Computed values

hybrid DFT (HSE06) run on intermetallic CuAg6Pd5Sn4 (No. 42) (remark: doubtful: it includes the strain energy of another functional's geometry) finished: formation energy = -0.30 eV per atom